formula	space group	case	theory	result
ScInN2	P4/mmm, tetragonal	(110) facet, 11.3 Å thick film	LDA	surface energy 1.2 J/m²
Li2CuO2 (lithium cuprate)	Immm, orthorhombic	fluorine substituting for oxygen (F_{O}), doped with 25% fluorine	PBEsol+D3(BJ)	calculated widest gap near the Fermi level 0.810 eV; calculated gap between filled and empty levels 0.091 eV
Ge7C	P-43m, cubic	-	MACE-MPA-0 (machine-learned potential)	energy of formation 0.3 eV per atom
FeCo2	P-3m1, trigonal	(0001) facet, 12.3 Å thick film	PBE	mean distance to the nearest neighbour 2.499 Å; distance between the film's outermost nuclei 10.25 Å; shortest distance between two atoms 2.486 Å